First-principles data

c-BP, interstitial chromium (Crᵢ), neutral, 1e20 defects/cm³ by HSE06 (partly with r2SCAN force constants) + T-matrix and Boltzmann transport (remark: the same calculation in r2SCAN missed its lab check; from a small supercell, whose images affect the defect strongly) -> average inverse relaxation time for phonon-defect scattering at 1.5 THz (force-constant change ΔK only) 0.033 ns⁻¹, average inverse relaxation time for phonon-defect scattering at 2 THz (force-constant change ΔK only) 0.11 ns⁻¹, average inverse relaxation time for phonon-defect scattering at 3 THz (force-constant change ΔK only) 0.62 ns⁻¹, average inverse relaxation time for phonon-defect scattering at 4 THz (force-constant change ΔK only) 2.5 ns⁻¹, average inverse relaxation time for phonon-defect scattering at 6 THz (force-constant change ΔK only) 48 ns⁻¹, average inverse relaxation time for phonon-defect scattering at 8 THz (force-constant change ΔK only) 160 ns⁻¹
zinc-blende GeSi (space group F-43m), Nb on Ge's site, ordered model, charge +1, Nb relaxed off the site, no free-carrier scattering, 1e20 defects/cm³ by r2SCAN + T-matrix and Boltzmann transport (remark: this method missed its lab check on dopants that give free carriers; the real, disordered material conducts heat much less well) -> average inverse relaxation time for phonon-defect scattering at 0.5 THz (force-constant change ΔK only) 0.034 ns⁻¹, average inverse relaxation time for phonon-defect scattering at 1 THz (force-constant change ΔK only) 0.59 ns⁻¹, average inverse relaxation time for phonon-defect scattering at 1.5 THz (force-constant change ΔK only) 3.8 ns⁻¹, average inverse relaxation time for phonon-defect scattering at 2 THz (force-constant change ΔK only) 21 ns⁻¹, average inverse relaxation time for phonon-defect scattering at 3 THz (force-constant change ΔK only) 75 ns⁻¹, average inverse relaxation time for phonon-defect scattering at 4 THz (force-constant change ΔK only) 62 ns⁻¹
InP, antimony on the phosphorus site (Sb(P)), neutral, 1e20 defects/cm³ by HSE06 (partly with r2SCAN force constants) + T-matrix and Boltzmann transport (remark: the same calculation in r2SCAN missed its lab check) -> average inverse relaxation time for phonon-defect scattering at 0.5 THz (force-constant change ΔK only) 0.0044 ns⁻¹, average inverse relaxation time for phonon-defect scattering at 1 THz (force-constant change ΔK only) 0.13 ns⁻¹, average inverse relaxation time for phonon-defect scattering at 1.5 THz (force-constant change ΔK only) 2.2 ns⁻¹, average inverse relaxation time for phonon-defect scattering at 2 THz (force-constant change ΔK only) 24 ns⁻¹, average inverse relaxation time for phonon-defect scattering at 3 THz (force-constant change ΔK only) 15 ns⁻¹
m-HfO₂, iron on the hafnium site (Fe(Hf)), charge -1, 5 unpaired electrons, no free-carrier scattering, 1e20 defects/cm³ by HSE06 (partly with r2SCAN force constants) + T-matrix and Boltzmann transport (remark: the same calculation in r2SCAN missed its lab check on dopants that give free carriers; the defect's scattering is probably a little low; leaves out scattering by the defect's spin or reorientation; the host's anharmonic force constants fit less well than usual) -> average inverse relaxation time for phonon-defect scattering at 1.5 THz (force-constant change ΔK only) 8.0 ns⁻¹, average inverse relaxation time for phonon-defect scattering at 2 THz (force-constant change ΔK only) 79 ns⁻¹, average inverse relaxation time for phonon-defect scattering at 3 THz (force-constant change ΔK only) 66 ns⁻¹, average inverse relaxation time for phonon-defect scattering at 4 THz (force-constant change ΔK only) 46 ns⁻¹, average inverse relaxation time for phonon-defect scattering at 6 THz (force-constant change ΔK only) 55 ns⁻¹, average inverse relaxation time for phonon-defect scattering at 8 THz (force-constant change ΔK only) 59 ns⁻¹
β-SiC, zinc on the silicon site (Zn(Si)), charge -2, no free-carrier scattering, 1e20 defects/cm³ by r2SCAN + T-matrix and Boltzmann transport (remark: this method missed its lab check on dopants that give free carriers; the defect's scattering is probably a little low) -> average inverse relaxation time for phonon-defect scattering at 2 THz (force-constant change ΔK only) 0.035 ns⁻¹, average inverse relaxation time for phonon-defect scattering at 3 THz (force-constant change ΔK only) 0.18 ns⁻¹, average inverse relaxation time for phonon-defect scattering at 4 THz (force-constant change ΔK only) 0.69 ns⁻¹, average inverse relaxation time for phonon-defect scattering at 6 THz (force-constant change ΔK only) 10 ns⁻¹, average inverse relaxation time for phonon-defect scattering at 8 THz (force-constant change ΔK only) 110 ns⁻¹, average inverse relaxation time for phonon-defect scattering at 12 THz (force-constant change ΔK only) 73 ns⁻¹
Ge, interstitial sodium (Naᵢ), charge +1, no free-carrier scattering, 1e20 defects/cm³ by HSE06 (partly with r2SCAN force constants) + T-matrix and Boltzmann transport (remark: the same calculation in r2SCAN missed its lab check on dopants that give free carriers) -> average inverse relaxation time for phonon-defect scattering at 0.5 THz (force-constant change ΔK only) 0.0051 ns⁻¹, average inverse relaxation time for phonon-defect scattering at 1 THz (force-constant change ΔK only) 0.099 ns⁻¹, average inverse relaxation time for phonon-defect scattering at 1.5 THz (force-constant change ΔK only) 0.72 ns⁻¹, average inverse relaxation time for phonon-defect scattering at 2 THz (force-constant change ΔK only) 13 ns⁻¹, average inverse relaxation time for phonon-defect scattering at 3 THz (force-constant change ΔK only) 67 ns⁻¹, average inverse relaxation time for phonon-defect scattering at 4 THz (force-constant change ΔK only) 50 ns⁻¹
GaInZnO₄ (space group R3m, No. 160), gold on the zinc site (Au(Zn)), ordered model, charge +1, no free-carrier scattering, 1e20 defects/cm³ by PBEsol (partly with r2SCAN force constants) + T-matrix and Boltzmann transport (remark: the same calculation in r2SCAN missed its lab check on dopants that give free carriers; the defect's scattering is probably a little low; the real, disordered material conducts heat much less well) -> average inverse relaxation time for phonon-defect scattering at 0.5 THz (force-constant change ΔK only) 0.021 ns⁻¹, average inverse relaxation time for phonon-defect scattering at 1 THz (force-constant change ΔK only) 0.32 ns⁻¹, average inverse relaxation time for phonon-defect scattering at 1.5 THz (force-constant change ΔK only) 1.9 ns⁻¹, average inverse relaxation time for phonon-defect scattering at 2 THz (force-constant change ΔK only) 7.1 ns⁻¹, average inverse relaxation time for phonon-defect scattering at 3 THz (force-constant change ΔK only) 55 ns⁻¹, average inverse relaxation time for phonon-defect scattering at 4 THz (force-constant change ΔK only) 55 ns⁻¹
diamond cubic Si (space group Fd-3m), interstitial V, charge +2, 3 unpaired electrons, no free-carrier scattering, 1e20 defects/cm³ by PBEsol (partly with r2SCAN force constants) + T-matrix and Boltzmann transport (remark: the same calculation in r2SCAN missed its lab check on dopants that give free carriers; leaves out scattering by the defect's spin or reorientation) -> average inverse relaxation time for phonon-defect scattering at 1 THz (force-constant change ΔK only) 0.020 ns⁻¹, average inverse relaxation time for phonon-defect scattering at 1.5 THz (force-constant change ΔK only) 0.12 ns⁻¹, average inverse relaxation time for phonon-defect scattering at 2 THz (force-constant change ΔK only) 0.49 ns⁻¹, average inverse relaxation time for phonon-defect scattering at 3 THz (force-constant change ΔK only) 12 ns⁻¹, average inverse relaxation time for phonon-defect scattering at 4 THz (force-constant change ΔK only) 74 ns⁻¹, average inverse relaxation time for phonon-defect scattering at 6 THz (force-constant change ΔK only) 120 ns⁻¹